{"formula": "Hf2MnIr", "sg": "Fm-3m", "case": "(311) surface, no spin", "xc": "r2SCAN", "work function [eV]": 3.73}
{"formula": "TaNb4Fe4Si4", "sg": "I4/m", "case": "(110) surface", "xc": "r2SCAN", "work function [eV]": 3.87}
{"formula": "CoNi", "sg": "Pnma", "case": "(210) surface", "xc": "PBEsol", "work function [eV]": 4.98}
{"formula": "Mn2Cu3Ga", "sg": "R-3m", "case": "(01-15) facet", "xc": "r2SCAN", "work function [eV]": 4.42}
{"formula": "TmFePd6", "sg": "Fm-3m", "case": "(110) surface", "xc": "r2SCAN", "work function [eV]": 4.21}
{"formula": "palladosilicide (Pd2Si)", "case": "(10-10) facet", "xc": "r2SCAN", "work function [eV]": 4.68, "experiment": "Pd2Si (P-62m): work function = 5.1 eV"}
{"formula": "VPd2", "sg": "Pnma", "case": "(101) facet", "xc": "r2SCAN", "work function [eV]": 4.47}
{"formula": "V9InSn2", "sg": "Cmcm", "case": "(001) facet", "xc": "PBEsol", "work function [eV]": 4.61}
{"formula": "Ba3Ni2O6", "sg": "I4/mmm", "case": "(001) facet", "xc": "r2SCAN", "work function [eV]": 3.35}
{"formula": "Pd2PtCuHg2", "sg": "P3m1", "case": "(11-20) facet", "xc": "r2SCAN", "work function [eV]": 4.77}
{"formula": "YCoSi2", "sg": "Immm", "case": "(105) facet, without spin polarization", "xc": "r2SCAN", "work function [eV]": 3.92}
{"formula": "Be4ZrN4", "sg": "I4/m", "case": "(130) facet", "xc": "r2SCAN", "work function [eV]": 5.00}
{"formula": "Co7BeSi3", "sg": "R3m", "case": "(11-20) facet", "xc": "PBEsol", "work function [eV]": 5.08}
{"formula": "NbFe2", "sg": "P6222", "case": "(0001) surface", "xc": "r2SCAN+rVV10", "work function [eV]": 4.54}
{"formula": "Hf3PtC2", "sg": "Cmcm", "case": "(001) facet", "xc": "r2SCAN", "work function [eV]": 3.87}
{"formula": "Cr2Ru3Al", "sg": "P-3m1", "case": "(10-13) surface", "xc": "PBEsol", "work function [eV]": 4.64}
{"formula": "MnPdPt", "sg": "Pmmm", "case": "(211) facet", "xc": "r2SCAN", "work function [eV]": 4.62}
{"formula": "FePtGa", "sg": "P63/mmc", "case": "(10-12) facet", "xc": "r2SCAN", "work function [eV]": 4.73}
{"formula": "TaNb4Ni4P4", "sg": "I4/m", "case": "(231) facet, without spin polarization", "xc": "r2SCAN", "work function [eV]": 4.39}
{"formula": "ZrIr2Pt", "sg": "P4/mmm", "case": "(110) facet", "xc": "r2SCAN", "work function [eV]": 4.44}
{"formula": "LuCr2Ga4", "sg": "I4/mmm", "case": "(101) facet", "xc": "PBEsol", "work function [eV]": 4.68}
{"formula": "Cu3AsS4", "sg": "I-42m", "case": "(102) surface", "xc": "r2SCAN+rVV10", "work function [eV]": 5.56}
{"formula": "Mn2TiSn", "sg": "Fm-3m", "case": "(110) facet", "xc": "r2SCAN", "work function [eV]": 4.16}
{"formula": "TiV2Co9", "sg": "P-3m1", "case": "(10-10) facet", "xc": "r2SCAN", "work function [eV]": 4.37}
{"formula": "Li4Fe3CoAs4", "sg": "P-42m", "case": "(001) facet", "xc": "r2SCAN", "work function [eV]": 2.92}
{"formula": "ScW2Re2C4", "sg": "P-3m1", "case": "(0001) surface", "xc": "r2SCAN", "work function [eV]": 3.25}
{"formula": "NaCaNi2Ti8N12", "sg": "C2/m", "case": "(711) facet", "xc": "r2SCAN", "work function [eV]": 3.23}
{"formula": "V5Pd2Au4", "sg": "I4/mmm", "case": "(001) facet", "xc": "r2SCAN", "work function [eV]": 4.63}
{"formula": "NbV2C", "sg": "Cmcm", "case": "(021) surface", "xc": "r2SCAN", "work function [eV]": 4.20}
{"formula": "MnCoAs", "sg": "F-43m", "case": "(110) facet", "xc": "r2SCAN", "work function [eV]": 4.45}
{"formula": "Au", "sg": "Fm-3m", "case": "(111) facet", "xc": "r2SCAN", "work function [eV]": 5.21, "experiment": "work function = 5.3 eV (single crystal, (111) face)"}
{"formula": "YReN3", "sg": "Pnma", "case": "(001) facet", "xc": "r2SCAN", "work function [eV]": 3.85}